{"formula": "Ba2 Nb1 O6 Zr1", "sg": "P4/mmm, No. 123", "case": "uniaxially strained by +1% along [100]", "xc": "GGA-PBE", "density of states within about 0.2 eV of the Fermi energy [states/eV per atom]": 0.234, "energy relative to the unstrained structure [meV per atom]": 1.116, "longitudinal stress in uniaxial tension (+) or compression (−) [GPa]": 2.400}